With r2SCAN, we obtain for Hg₃SSe₂ in P3m1, no. 156 (pressurized to 2 GPa) a lattice constant a of 4.258 Å, a lattice constant c of 20.94 Å, a density of 7.998 g/cm³, a mean distance to the nearest neighbour of 2.600 Å, a shortest distance from Hg to its first shell of neighbours of 2.541 Å and a longest distance from Hg to its first shell of neighbours of 2.663 Å.
With r2SCAN, we obtain for MgAgSe₂O₆ in C2/m, no. 12 (under uniaxial strain of +2.4% in the [100] direction) a lowest optical phonon at the zone centre (negative if imaginary) of 100.1 cm⁻¹.
With HSE06, we obtain for PtIr₂ in P3̄m1, no. 164 a density of states within about 0.2 eV of the Fermi level of 0.820 states/eV per atom and a mean Fermi velocity of 6.471 10⁵ m/s.
With PET-OMat-S (machine-learned potential), we obtain for Pb₄Sn₂SeSTe₄ in Cm, no. 8 a bulk modulus of 26 GPa.
With GW (G0W0 from PBEsol), we obtain for AgHS in Aem2 a theoretical smallest direct gap of 3.696 eV.
Calculations on PdSiS3 in C2/m (-0.75% uniaxial strain along [010]) with rVV10 yield a volume of 21.1 Å³/atom.
Calculations on Na5CuSbAs in R3m with PET-MAD-S 1.6 (machine-learned potential) yield a lowest optical phonon at the zone centre (negative if imaginary) of 48.50 cm⁻¹.
With r²SCAN+D3(BJ), we obtain for Ac2SeSBr2 in P-4m2 (+1% biaxial strain in the (001) plane) (remark: without LO-TO splitting) a highest zone-center phonon of 215 cm-1.
With RS-DDH, we obtain for TiSi2C3 in P3m1 (+1% biaxial strain in the (10-10) plane) a theoretical smallest direct gap of 1.779 eV.
With WC, we obtain for SrMgS₂ in P4/mmm, no. 123 a theoretical smallest direct gap of 1.571 eV.
With AM05, we obtain for NbCu₄ in I4/m, no. 87 a volume of 12.7 Å³/atom.
With optPBE-vdW, we obtain for Nb7Au in P4/mmm (remark: without LO-TO splitting) a highest zone-center phonon of 233 cm-1.
Calculations on Ti3VC2N2 in R-3m with PBEsol yield an elastic constant C33 of 533.2 GPa, an elastic constant C44 of 222.4 GPa, a Poisson's ratio (Hill average) of 0.218, a longitudinal speed of sound in a polycrystal of 10.17 km/s, a transverse speed of sound in a polycrystal of 6.107 km/s and an elastic Debye temperature of 954.4 K.
Calculations on ScIrGa₂ in Cmcm, no. 63 with vdW-DF2 (remark: doubtful: it relaxed to a cell whose proportions differ from the given one's by over 8%) yield a theoretical band gap of 0.00 eV.
With r2SCAN, we obtain for Y2IrSi in Amm2 (-1% uniaxial strain along [001]) a volume of 21.9 Å³/atom.
With PET-OMAD-S+D3(BJ) (machine-learned potential), we obtain for ScLiTe₂ in R3m, no. 160 an elastic constant C11 of 64.81 GPa, an elastic constant C12 of 22.20 GPa, an elastic constant C13 of 21.29 GPa, an elastic constant C33 of 76.60 GPa and an elastic constant C44 of -8.70 GPa.